DFT results

A Ga atom (bonded to 4 O; 3.89 Å from the defect) at an O vacancy holding one H (charge +1; as H on metal; the missing O was bonded to 3 Ga; nearest metals Ga at 2.0 Å, Ga at 2.2 Å, Ga at 2.7 Å, Ga at 3.0 Å and Ga at 3.3 Å) in In-Ga-O in the amorphous phase (In:Ga at. ratio 1:5) was studied in r2SCAN meta-GGA (remark: such values missed their lab check; a learned potential made the glass; includes a lasting rearrangement of the glass), where its ⁷¹Ga NMR quadrupolar coupling parameter C_Q equals 19.0 MHz and its asymmetry parameter of the nuclear quadrupole interaction equals 0.86.
Within HSE06 on r2SCAN geometries, a Ga atom (bonded to 5 O; to 4 O without the defect; 3.57 Å from the defect) at an O vacancy holding one H (charge -1; as H on metal; the missing O was bonded to 1 In, 1 Ga and 2 Zn; nearest metals Ga at 1.5 Å, Zn at 1.9 Å, Zn at 2.6 Å, In at 2.7 Å and Ga at 3.6 Å) in a-InGaZnO (In:Ga:Zn = 1:3:2) (remark: such values missed their lab check; a learned potential made the glass; it may ionize in a larger cell; metals trap two of the electrons, and in HSE06 such forms are almost never as stable as charge +1) is found to have a ⁷¹Ga NMR quadrupolar coupling parameter C_Q of 12.9 MHz.
Within r2SCAN meta-GGA, a Ga atom (bonded to 4 O; 2.97 Å from the defect) at an O vacancy (charge +2; the missing O was bonded to 2 Ga and 1 Zn; nearest metals Zn at 2.6 Å, Ga at 3.0 Å, Zn at 3.1 Å, Ga at 3.1 Å and In at 3.1 Å) in a-InGaZnO (In:Ga:Zn = 1:1:4) (remark: such values missed their lab check; a learned potential made the glass; includes a lasting rearrangement of the glass) is found to have a ⁷¹Ga NMR quadrupolar coupling parameter C_Q of 19.1 MHz and an asymmetry parameter of the nuclear quadrupole interaction of 0.27.
A Ga atom (bonded to 4 O at 1.79 to 1.90 Å) in amorphous In-Ga-Zn oxide (In:Ga:Zn = 2:1:1) (defect-free, quenched sample 5) was studied in HSE06 on r2SCAN geometries (remark: such values missed their lab check; a learned potential made the glass), where its ⁷¹Ga NMR quadrupolar coupling parameter C_Q equals 17.2 MHz.